Computed values

Q: What does HSE06//r2SCAN+rVV10 give for the reaction O(surface) + 2 HF(g) → 2 F(surface) + H2O(g) on fluorinated α-Al2O3(0001) (15.3 bridging F nm⁻²) after exchange of 0.7 O nm⁻² for 2 F apiece (1.37 nm^2 surface supercell) (remark: not checked against measurements; a rebuilt layer, which a real surface needn't reach)?
A: The mean energy change of the reaction on going from zero to this coverage is -0.03 eV.

Q: What does DD-PBE0 give for O-vacancy defect in a-In-Ga-Zn-O of metal composition In:Ga:Zn = 3:2:1 (atomic) (174-atom supercell, sample 8) (remark: a learned potential made the glass; not checked against measurements)?
A: The +2/0 transition level depth below the conduction band edge, from the global-minimum site of each charge state is 0.36 eV.